DFT results

LAK on r2SCAN geometries gives a Zn atom (bonded to 4 O; 2.68 Å from the defect) at an O vacancy holding two H (charge +2; as one H on metal and a hydroxyl; the missing O was bonded to 2 In and 1 Zn; nearest metals In at 2.1 Å, In at 2.1 Å, Zn at 2.6 Å, Zn at 3.6 Å and Zn at 3.6 Å) in reduced-density amorphous InGaZnO4 (ρ = 5.53 g cm⁻³) (remark: such values missed their lab check; a learned potential made the glass) a quadrupole coupling C_Q of ⁶⁷Zn of 27.4 MHz.